- InAl$_{2}$BSb$_{4}$ (R3m): r²SCAN+D3(BJ)-ATM cell volume per atom 27.7 A^3/atom
- PbZnSe$_{2}$ (R3m): HSE06@PBE calculated bandgap 0.97 eV
- Fe$_{2}$PtPdNi$_{8}$ (Pm), -1.5% uniaxial strain along [001]: EAM (force field) E$_{strain}$ 0.993 meV/atom, axial stress under uniaxial loading (tensile positive) -1.797 GPa
- W$_{3}$GeSi$_{5}$ (Imm2), +1.6% biaxial strain in the (001) plane: WC (remark: doubtful) D(E) averaged from about 0.2 eV below to about 0.2 eV above E$_{F}$ 0.102 states/eV per atom